Simulation summary

* monoclinic RhSi₃P₃ in P2₁, No. 4: DFT-r2SCAN average longitudinal optical (LO) phonon energy 43 meV
* Sr6SnO8 in Fm-3m: DFT-r2SCAN average longitudinal optical (LO) phonon energy 59 meV
* rhombohedral ordered MgTe₀.₅S₀.₅ in R3m, No. 160: r2SCAN+rVV10 and r2SCAN average longitudinal optical (LO) phonon energy 43 meV
* rhombohedral NaTlO₂ in R3̄m, No. 166: DFT-r2SCAN average longitudinal optical (LO) phonon energy 56 meV
* orthorhombic Ba₄InNbO₈ in Cmmm, No. 65: DFT-r2SCAN average longitudinal optical (LO) phonon energy 58 meV
* orthorhombic Au₂(SeO₃)₂(SeO₄) in Cmc2₁, No. 36: r2SCAN+rVV10 and r2SCAN average longitudinal optical (LO) phonon energy 59 meV
* orthorhombic CsErZnSe₃ in Cmcm, No. 63: r2SCAN+rVV10 and r2SCAN average longitudinal optical (LO) phonon energy 21 meV
* ScGaTe3 in Pnma: r2SCAN+rVV10 and r2SCAN average longitudinal optical (LO) phonon energy 27 meV